{"compound": "Y5Ge3 on InAlAs2(001)", "method": "r²SCAN with HSE06 band edges", "remark": "this method failed its lab check", "electron Schottky barrier [eV]": 0.23, "hole Schottky barrier [eV]": 1.13}
{"compound": "Ru2Si on top of Si(100), with segregated Be", "method": "r²SCAN with HSE06 band edges", "remark": "this method failed its lab check", "electron Schottky barrier [eV]": 0.70, "hole Schottky barrier [eV]": 0.42}
{"compound": "YGa6 on top of c-BN(001)", "method": "r²SCAN with HSE06 band edges", "remark": "this method failed its lab check", "electron Schottky barrier [eV]": 2.93, "hole Schottky barrier [eV]": 2.85}
{"compound": "1L MoSSe (Se side down)/Mg(0001)", "method": "r²SCAN+rVV10 with HSE06 band edges", "remark": "this method failed a lab check: a barrier's change between two contacts, against spectra", "electron Schottky barrier [eV]": 0.56, "hole Schottky barrier [eV]": 1.387}
{"compound": "ScIr on top of O-terminated diamond(100)", "method": "r²SCAN with HSE06 band edges", "remark": "this method failed its lab check", "electron Schottky barrier [eV]": 4.35, "hole Schottky barrier [eV]": 0.94}
{"compound": "amorphous La0.9Sr0.1O1.45/GaN stack", "method": "r²SCAN with hybrid band edges", "remark": "a learned potential made the glass; this method failed a lab check: barrier for electrons", "CBO (insulator minus the semiconductor) [eV]": 1.575}
{"compound": "1L PtS2/Cu3Au(111)", "method": "r²SCAN+rVV10 with HSE06 band edges", "remark": "this method failed a lab check: a barrier's change between two contacts, against spectra", "electron Schottky barrier [eV]": 0.968, "hole Schottky barrier [eV]": 1.682}
{"compound": "NbGe2 on top of AlP(001)", "method": "r²SCAN with HSE06 band edges", "remark": "this method failed a lab check: a barrier's change between two contacts on one III–V crystal; this method failed a lab check: a barrier's change between two nitrides or other such compounds on Si or Ge", "electron Schottky barrier [eV]": 0.55, "hole Schottky barrier [eV]": 1.71}
{"compound": "CdSiAs2(101) (I-42d) covered by YB6(110) (Pm-3m)", "method": "r²SCAN+rVV10 with HSE06 band edges", "remark": "this method failed a lab check: a barrier's change between two metals on one substrate", "electron Schottky barrier [eV]": 1.06, "hole Schottky barrier [eV]": 0.40}
{"compound": "Cr(110) on a La2O3(0001) (A-type sesquioxide type) substrate", "method": "r²SCAN+rVV10 with HSE06 band edges", "electron Schottky barrier [eV]": 0.83}
{"compound": "C49-TiSi2 on N-terminated diamond(111)", "method": "r²SCAN with HSE06 band edges", "remark": "this method failed its lab check", "electron Schottky barrier [eV]": 1.91, "hole Schottky barrier [eV]": 3.39}
{"compound": "amorphous Ta0.9Ti0.1O2.45/GaN stack", "method": "r²SCAN with hybrid band edges", "remark": "a learned potential made the glass; this method failed a lab check: barrier for electrons", "CBO (insulator minus the semiconductor) [eV]": 1.091}
{"compound": "HfGe on top of diamond(110)", "method": "r²SCAN with HSE06 band edges", "remark": "this method failed its lab check", "electron Schottky barrier [eV]": 4.36, "hole Schottky barrier [eV]": 0.94}
{"compound": "P63/mmc Ta2GaC(0001) on Fddd Ag2SeO4(001)", "method": "r²SCAN+rVV10 with HSE06 band edges", "remark": "this method failed a lab check: a barrier's change between two metals on one substrate", "electron Schottky barrier [eV]": 0.29, "hole Schottky barrier [eV]": 1.74}
{"compound": "ErAu on top of GaN(000-1)", "method": "r²SCAN with HSE06 band edges", "remark": "this method failed its lab check; 4f levels left out", "electron Schottky barrier [eV]": 0.51, "hole Schottky barrier [eV]": 2.64}
{"compound": "Fd-3m TiW(110) [bcc (110)] on F-43m BeSe(110)", "method": "r²SCAN+rVV10 with HSE06 band edges", "remark": "this method failed a lab check: a barrier's change between two metals on one substrate", "electron Schottky barrier [eV]": 1.18, "hole Schottky barrier [eV]": 2.15}